## ThCr2Si2-type BaCo2As2 [I4/mmm]
DFT (r2SCAN) results
single-crystal elastic constant C11: 142 GPa
single-crystal elastic constant C12: 17.3 GPa
single-crystal elastic constant C13: 54.5 GPa
single-crystal elastic constant C33: 100 GPa
single-crystal elastic constant C44: 44.7 GPa
single-crystal elastic constant C66: 49.2 GPa

## CoNb2S6 [P-1, no. 2]
r2SCAN+rVV10 results
average Bader volume of Co: 12.0 Å^3
average Bader volume of Nb: 11.7 Å^3
average Bader volume of S: 22.6 Å^3